{"compound": "low quartz (silica)", "system": "Ag interstitial defect, charge 0, spin 1/2, about C2 symmetry, nucleus: Ag with 4 O at 2.36 to 2.58 Å and 1 Si at 2.46 Å, part of the defect and with the most spin", "method": "r2SCAN on HSE06 geometries", "remark": "this charge is never the stable one", "net spin on the atom (in its Voronoi cell) [electrons]": 0.345}
{"compound": "W (110), bare", "system": "reaction HfCp(NMe2)3 → C11H22HfN3* + H* (by C-H scission; HfCp(NMe2)3 = (cyclopentadienyl)tris(dimethylamido)hafnium) at a full inhibitor layer of trimethoxy(propyl)silane (bound by Si(nPr)(OMe)3 → SiC5H13O2* + CH2O* + ½ H2; 2.0 per nm²), 1.48 nm² slab cell, gas phase at 10 Pa", "method": "transition-state theory on optB88-vdW//r2SCAN+rVV10", "remark": "not checked against measurements; a product has no bond to the surface, and might desorb; the inhibitors move aside, over an unknown barrier; with estimated vibrations", "log10 of the reverse rate constant in s⁻¹ (250 °C)": 4.8}
{"compound": "one additional H atom incorporated in an amorphous Pd78Cu6Si16 matrix", "system": "one structural model, bottleneck (highest saddle) of the easiest percolating pathway, distances to Pd: 1.70, 1.74, 1.75 Å, zero-point energy neglected", "method": "PBEsol on rescaled r2SCAN geometries", "remark": "the same calculation in r2SCAN missed its lab check on diffusion barriers; for H in metallic glasses such barriers are mostly above the measured ones; a learned potential made the glass", "activation energy of permeation (per atom, from H2 gas) [eV]": -0.03}
{"compound": "amorphous HfO2 with 6.7 OH/nm²", "system": "reaction BuNH2 → C4H10N* + H* (by N-H scission; BuNH2 = butylamine), 1.19 nm² slab cell, gas phase at 10 Pa", "method": "transition-state theory on optB88-vdW//r2SCAN+rVV10", "remark": "r2SCAN+rVV10 missed its lab check on sticking probabilities; a lower path may exist; one patch of a glass that a learned potential made; with estimated vibrations", "log10 of the rate constant of the reaction from the adsorbed state in s⁻¹ (250 °C)": 1.5}
{"compound": "silver", "space_group": "Fm-3m, no. 225", "system": "substitutional Zr dopant", "method": "GGA-PBEsol", "remark": "this method missed its lab check", "isotropic principal value of the elastic dipole (positive if it expands the crystal) [eV]": 3.7}
{"compound": "[ReO2(O2)(OH)(H2O)] = [ReO3(O2)]⁻ + H2O + H⁺ in water", "system": "ligand, in any protonation state: peroxide", "method": "PBE0-D3(BJ)/SMD//B3LYP-D4 with 12 explicit outer waters", "remark": "the same calculation in ωB97M-V/SMD missed its lab check; the method's mean absolute error on like measurements is 2.2 log units; a species may have a lower form; a species often fell apart among outer waters", "pKa at 25 °C": -4.4}
{"compound": "Ga-doped tetragonal (P42/nmc) ZrO2 with Ga on 6.25% of cation sites and compensating vacancies on 1.56% of O sites", "system": "in-plane cell vectors of the polar phase's (111) plane scaled by +3% biaxial strain, own orientation of lowest energy, one special quasi-random Zr30Ga2O63 cell", "method": "DFT-LDA", "remark": "not checked against measurements; the tetragonal cell is distorted, and is tetragonal only on average", "mean optical permittivity": 5.39}
{"compound": "ring fragment cyclo[CH2CH2CH2CHCHCH] bound to the Si-terminated (111) surface of C54-type TiSi2", "method": "optB88-vdW//rev-vdW-DF2", "remark": "the same calculation in rev-vdW-DF2 missed its lab check", "formation energy (against CH4(g) and H2(g)) [eV]": 5.00}
{"compound": "EtCp adsorbed on Si-terminated NiSi2(111)", "method": "rev-vdW-DF2", "shortest bond from adsorbate C to surface Si [Å]": 1.97, "longest C-C bond length within the adsorbate [Å]": 1.53}
{"compound": "nitrogen vacancy near the Si3N4/Si(001) interface", "system": "site in the amorphous Si3N4 film, 3.3 Å off interface 2, CN = 3 (Si)", "method": "HSE", "remark": "one site in one model; this method missed its lab check", "isotropic Si-29 hyperfine coupling of the atom with the most spin (charge state 0) [MHz]": -528.1}
{"compound": "a-InGaZnO (In:Ga:Zn = 1:3:2)", "system": "O atom (bonded to 1 Ga and 3 Zn at 1.81 to 2.04 Å), defect-free, melt-quenched sample 4", "method": "HSE06 on r2SCAN geometries", "remark": "such values missed their lab check; a learned potential made the glass; the sign means little, as η is near 1", "quadrupole coupling C_Q of ¹⁷O [MHz]": 2.74}
{"compound": "free pair of neutral bromine and iridium atoms", "system": "for the lowest state found, signed by the polarity of the iridium end", "method": "scalar-relativistic r2SCAN", "dipole moment (0.35 Å apart) [D]": -3.21, "dipole moment (0.4 Å apart) [D]": -1.95, "dipole moment (0.45 Å apart) [D]": -2.01, "dipole moment (0.5 Å apart) [D]": -3.48, "dipole moment (0.6 Å apart) [D]": -2.54, "dipole moment (0.7 Å apart) [D]": -2.07}
{"compound": "aqueous cleavage of the Si-H bond of SiH-H on an edge of a ten-atom cage cut from silicon and capped with H, as on a (100) face (a cluster model of silicon) by HF2⁻", "system": "1 M etchant, 3 more waters treated explicitly, associative channel", "method": "LC-ωPBE-D3(BJ)/SMD//B3LYP-D4", "remark": "this method missed its lab check; the change with temperature is unreliable; a structure keeps a stray imaginary mode; the vibrations don't confirm a saddle; B3LYP-D4 and ωB97M-V disagree, so the saddle may be misplaced", "log10 of the Eyring rate per bond in s⁻¹ (80 °C, 1 mol/L of etchant)": -4.5}
{"compound": "am-Ga2O3", "system": "O atom (bonded to 3 Ga; 2.57 Å from the defect) at interstitial H (charge -1; as H on metal; nearest metals Ga at 1.6 Å, Ga at 1.7 Å, Ga at 2.5 Å, Ga at 2.6 Å and Ga at 3.2 Å)", "method": "r²SCAN", "remark": "such values missed their lab check; a learned potential made the glass; usually not the lowest form at this charge", "quadrupole coupling C_Q of ¹⁷O [MHz]": 5.09, "field-gradient asymmetry η": 0.86}
{"compound": "an SnS-type monolayer of SnS", "system": "at +2% strain along the zigzag axis with the other axis held, relaxed from a polar start", "method": "PBEsol with spin-orbit coupling", "remark": "not checked against measurements; another form is lower than the polar one", "valence band maximum relative to the vacuum above (at 0.80 of the way from Γ to Y) [eV]": -4.547, "conduction band minimum relative to the vacuum above (at 0.80 of the way from Γ to X) [eV]": -3.385}
{"compound": "iridium", "space_group": "Fm-3m, no. 225", "system": "Cr_Ir at the 60° 1/2⟨110⟩ dislocation, slip vector 1/2⟨110⟩ on (111), line sense along ⟨110⟩, one defect per 8.1 Å of dislocation length", "method": "GGA-PBEsol", "distance from Cr to its nearest atom (in the bulk) [Å]": 2.66, "Löwdin charge of Cr (in the bulk) [e]": 0.30}
{"compound": "a-SiO2 on a-InGaZnO4 (model 2)", "system": "added N atom (bonded to 1 H at 1.01 Å and 2 Si at 1.69 to 1.70 Å; 5.9 Å into the amorphous SiO2 from the interface) at an O vacancy with added NH (charge 0; 6.3 Å into the amorphous SiO2 from the interface) in a stack", "method": "HSE06 ΔSCF", "remark": "atoms' shifts narrowly missed their lab check; one small model of the interface", "core-level N 1s binding energy (from the valence band maximum of amorphous InGaZnO4, calibrated to one measured line) [eV]": 395.68}
{"compound": "RuAl", "space_group": "Pm-3m", "system": "Cr on Al's site at the top of the slip by [001] on (110)", "method": "RPBE on r2SCAN geometries", "remark": "not checked against measurements; the reference site may not be converged; the guest's magnetic state differs between sites; the straight path's top, though a path that relaxes sideways is lower", "segregation energy (on the site nearest the fault plane, negative if bound) [eV]": 0.206, "segregation energy (on the lowest site near the fault, negative if bound) [eV]": 0.001}
{"compound": "bare Ru(0001)", "system": "reaction Ru(EtCp)(NC4H4) → Ru(EtCp)* + NC4H4* (Ru(EtCp)(NC4H4) = (ethylcyclopentadienyl)(pyrrolyl)ruthenium) at a full inhibitor layer of butanethiol (bound by BuSH → C4H9S* + ½ H2; 5.7 per nm²), 1.57 nm² cell, gas at 10 Pa", "method": "transition-state theory on optB88-vdW//r2SCAN+rVV10", "remark": "not checked against measurements; from a constrained structure, not a true saddle; the final products' energy is unknown; the inhibitors move aside, over an unknown barrier; with estimated vibrations", "log10 of the net rate per site in s⁻¹, ignoring competing reactions (150 °C)": -66.3, "log10 of the net rate per site in s⁻¹, ignoring competing reactions (250 °C)": -53.9, "log10 of the net rate per site in s⁻¹, ignoring competing reactions (350 °C)": -45.4}
{"compound": "one arsenic atom incorporated substitutionally on the silicon sublattice of tetragonal MoSi2 at 2.3 Å below the Mo/Si-terminated (110) surface", "method": "BEEF-vdW on rescaled rev-vdW-DF2 geometries", "remark": "the same calculation in rev-vdW-DF2 missed its lab check on pure metals", "substitution energy (As taken from gaseous AsH3 minus 3/2 H2, Si returned to solid Si) [eV]": 0.15, "segregation energy (from the like site 4.5 Å deep, negative if this site is favored) [eV]": -0.03}
{"compound": "aluminum", "space_group": "Fm-3m, no. 225", "system": "Ru_Al + N_i defect complex, 108-atom host supercell", "method": "r²SCAN", "remark": "not checked against measurements; may not be converged with the k-mesh; only an order of magnitude, with no vibrational entropy", "log10 of the equilibrium pairing constant (the pairs' concentration over the product of the lone atoms', all per host atom, in dilute solution at 100 °C)": 1.6, "log10 of the equilibrium pairing constant (the pairs' concentration over the product of the lone atoms', all per host atom, in dilute solution at 400 °C)": 1.4}
{"compound": "aqueous cleavage of the Si-Sb bond of SiH2(OH)-SbH2 (a cluster model of antimony-doped silicon) by OH⁻", "system": "3 additional explicit waters, etchant concentration 1 mol/L, direct mechanism with no adduct formation, alternative to the lowest-energy path located", "method": "r2SCAN-D4/SMD//B3LYP-D4", "remark": "this method missed its lab check", "Gibbs energy barrier at 25 °C (largest rise from the reactants or any minimum reached first) [kJ/mol]": 61.0}
{"compound": "pseudomorphic Mg on Mo(100)", "method": "r2SCAN+rVV10", "remark": "this method missed its lab check on wetting; the slab's magnetism may be an artefact", "energy per atom to add monolayer 1 from the unstrained bulk metal (negative if it wets) [eV]": -1.24, "energy per atom to add monolayer 2 from the unstrained bulk metal [eV]": 0.01, "energy per atom to add monolayer 3 from the unstrained bulk metal [eV]": 0.04, "change in surface energy from the first monolayer, against the bulk metal [J/m²]": -2.01, "binding energy per atom of the first monolayer against free atoms (positive if bound) [eV]": 3.05, "energy per atom to bury the first monolayer under the substrate's top layer [eV]": 2.97}
{"compound": "monoclinic ZrO2", "space_group": "P21/c", "system": "Sn on Zr's site, charge +1, spin 1/2, about C1 symmetry, nucleus: O with 1 Sn at 2.17 Å and 2 Zr at 2.22 to 2.27 Å, with the most spin", "method": "r2SCAN on HSE06 geometries", "remark": "in a test radical the isotropic part was over 25% off the all-electron value", "isotropic ¹⁷O hyperfine coupling a [MHz]": -77.3, "axial ¹⁷O hyperfine coupling b (A∥ = a + 2b) [MHz]": -98.0}